Calculated properties

When TiNi6Pt4ZnAl8 (I-4, #82) is calculated with DFT-r2SCAN, the net magnetic moment μ is 0.00 μB per atom.
When Ca7Bi2TeI6 (P-31m, #162) is calculated with DFT-HSE06, the net magnetic moment μ is 0.00 μB per atom.
When Ti2Mo4CoAl (R-3m, #166) is calculated with DFT-r2SCAN, the net magnetic moment μ is 0.00 μB per atom.
We ran DFT-r2SCAN on NaSc5Ir4Au2 (P4/mmm, #123) and found that its net magnetic moment μ is 0.00 μB per atom.
When Hf6Ta3Sn4C6 (R-3m) is calculated with DFT-r2SCAN, the net magnetic moment μ is 0.00 μB per atom.
We ran DFT-r2SCAN on KTaW2Si6N12 (P-62m) and found that its net magnetic moment μ is 0.00 μB per atom.
When Ba8Bi3AsSe2 (P1, #1) is calculated with DFT-r2SCAN, the net magnetic moment μ is 0.00 μB per atom.
When KCa6O6(O2) (P21/c, #14) is calculated with DFT-r2SCAN (remark: the magnetic order is undecided), the net magnetic moment μ is 0.07 μB per atom.
When NiMnAl2O6 (R3, #146) is calculated with r2SCAN+U, the net magnetic moment μ is 0.10 μB per atom.
When NaSrZnSiC6 (R3m, #160) is calculated with DFT-r2SCAN, the net magnetic moment μ is 0.00 μB per atom.
We ran r2SCAN+rVV10 on NaZn5S5I (Pca21, #29) and found that its net magnetic moment μ is 0.00 μB per atom.
When In5Zr8N11 (R-3m, #166) is calculated with DFT-PBEsol, the net magnetic moment μ is 0.00 μB per atom.
When Lu15W8TcO48 (P1) is calculated with DFT-r2SCAN (remark: the magnetic order is undecided), the net magnetic moment μ is 0.03 μB per atom.
We ran DFT-HSE06 on M'-type YTaO4 and found that its net magnetic moment μ is 0.00 μB per atom.
When NaNbN2 (Pna21, #33) is calculated with DFT-r2SCAN, the net magnetic moment μ is 0.00 μB per atom.
When alpha-Sr3(PO4)2 (R-3m, #166) is calculated with DFT-r2SCAN, the net magnetic moment μ is 0.00 μB per atom.
We ran r2SCAN+rVV10 on Ag2MgGeSe4 (P-42m, #111) and found that its net magnetic moment μ is 0.00 μB per atom.
When V2C (P-3m1, #164) is calculated with DFT-PBEsol, the net magnetic moment μ is 0.00 μB per atom.
When LaBiOS2 (R-3m, #166) is calculated with r2SCAN+rVV10, the net magnetic moment μ is 0.00 μB per atom.
When Sc2NCl2 (R-3m) is calculated with r2SCAN+rVV10, the net magnetic moment μ is 0.00 μB per atom.
When Sc6FePd2 (P-62m) is calculated with DFT-r2SCAN, the net magnetic moment μ is 0.09 μB per atom.
We ran r2SCAN+U on SrFeSi4O10 (P4/ncc, #130) (remark: the magnetic order is undecided) and found that its net magnetic moment μ is 0.25 μB per atom.
We ran DFT-r2SCAN on Zr3Be4Si2 (P-3m1, #164) (remark: the magnetic order is undecided) and found that its net magnetic moment μ is 0.00 μB per atom.
When AgGaSeS (Cc, #9) is calculated with DFT-HSE06, the net magnetic moment μ is 0.00 μB per atom.
When Lu6PtGe2Si7 (Pm, #6) is calculated with DFT-r2SCAN, the net magnetic moment μ is 0.00 μB per atom.
We ran DFT-r2SCAN on KNbO3 (P-1, #2) and found that its net magnetic moment μ is 0.00 μB per atom.
When Hf2Ru5Ga2 (P-3m1, #164) is calculated with DFT-r2SCAN (remark: the magnetic order is undecided), the net magnetic moment μ is 0.20 μB per atom.
We ran r2SCAN+rVV10 on Ca2Cd2As2S (R-3m, #166) and found that its net magnetic moment μ is 0.00 μB per atom.
When ZnSc3InGa4TiO15 (C2, #5) is calculated with DFT-r2SCAN, the net magnetic moment μ is 0.00 μB per atom.
We ran r2SCAN+rVV10 on Rb2MgSiTe2Se2 (P21212, #18) and found that its net magnetic moment μ is 0.00 μB per atom.
We ran r2SCAN+U+rVV10 on Fe17O18 (P-1) and found that its net magnetic moment μ is 0.00 μB per atom.
We ran DFT-r2SCAN on SrAcMgO2(AsO4) (Pnma) and found that its net magnetic moment μ is 0.00 μB per atom.